Q: What does DFT-LDA give for La4Se3O4 [Amm2] (-0.8% biaxial strain in the (010) plane)?
A: The energy relative to the unstrained cell is 1.327 meV/atom and the mean in-plane stress, positive in tension is -1.341 GPa.

Task: estimate the PET-OMat-S (machine-learned potential) result for MgCdSn2P2As2 [P1] (-1.5% uniaxial deformation along [100]).
Answer: energy relative to the unstrained cell 0.830 meV/atom and uniaxial stress, positive in tension -0.649 GPa

Task: estimate the N12 result for Cd2Zn3S2Te3 [R3m] ((0001) in-plane biaxial strain of +2.4%).
Answer: energy relative to the unstrained cell 7.724 meV/atom and mean in-plane stress, positive in tension 2.091 GPa

Task: estimate the MEAM (force field) result for fct CoPt (+1.2% uniaxial deformation along [110]).
Answer: energy relative to the unstrained cell 0.873 meV/atom and uniaxial stress, positive in tension 1.754 GPa

Q: What does DFT (PBEsol) give for Li4NCl [R-3m] ((0001) in-plane biaxial strain of -0.5%)?
A: The energy relative to the unstrained cell is 0.233 meV/atom and the mean in-plane stress, positive in tension is -0.587 GPa.

Task: estimate the DFT (PBEsol) result for CuGa2AsS2 [I-4m2] (+2% strain along [100], no Poisson relaxation).
Answer: energy relative to the unstrained cell 3.254 meV/atom and uniaxial stress, positive in tension 2.648 GPa

Task: estimate the r2SCAN meta-GGA result for MgHg2ZnTe4 [P3m1] (+1.12% shear strain between [11-20] and [0001]).
Answer: energy relative to the unstrained cell 0.163 meV/atom and shear stress 0.140 GPa

Q: What does HISS give for Mg4Mn4Si3Ge [I4mm] (+0.5% uniaxial deformation along [110]) (remark: not the ground state; doubtful)?
A: The energy relative to the unstrained cell is 0.124 meV/atom and the uniaxial stress, positive in tension is 0.531 GPa.

Q: What does r2SCAN meta-GGA give for Ba2SrW2O9 [R-3m] (+2.25% shear strain between [1-100] and [0001])?
A: The energy relative to the unstrained cell is 1.226 meV/atom and the shear stress is 1.278 GPa.

Q: What does r2SCAN meta-GGA give for InGa4P3As2 [R3m] (+0.5% uniaxial deformation along [11-20])?
A: The energy relative to the unstrained cell is 0.211 meV/atom and the uniaxial stress, positive in tension is 0.605 GPa.

Q: What does MACE-MPA-0 (machine-learned potential) give for YInO3 (yttrium indate) [Pnma] (under +1.5% shear between [001] and [010])?
A: The energy relative to the unstrained cell is 0.440 meV/atom and the shear stress is 0.703 GPa.

Task: estimate the PET-OMat-S (machine-learned potential) result for the La-Y-Bi compound La3YBi4 [Cmmm] (under +2.25% shear between [100] and [001]).
Answer: energy relative to the unstrained cell 2.718 meV/atom and shear stress 1.084 GPa

Q: What does optB86b-vdW give for the Pd-In compound Pd2In3 [P-3m1] ((0001) in-plane biaxial strain of -0.8%) (remark: doubtful: the k-mesh, or the interpolation on it, may be too coarse)?
A: The energy relative to the unstrained cell is 1.301 meV/atom and the mean in-plane stress, positive in tension is -1.288 GPa.

Task: estimate the HSE06 hybrid DFT result for the Rh-Pt-Zn compound RhPt2Zn [Cmmm] ((001) in-plane biaxial strain of -1.5%) (remark: doubtful).
Answer: energy relative to the unstrained cell 6.759 meV/atom

Q: What does DFT (PBEsol) give for Mg2SeTe [I-42d] ((001) in-plane biaxial strain of -1.2%)?
A: The energy relative to the unstrained cell is 1.000 meV/atom and the mean in-plane stress, positive in tension is -0.459 GPa.

Task: estimate the PET-OMat-S (machine-learned potential) result for InAlPAs [R3m] ((0001) in-plane biaxial strain of +1%).
Answer: energy relative to the unstrained cell 2.205 meV/atom and mean in-plane stress, positive in tension 1.380 GPa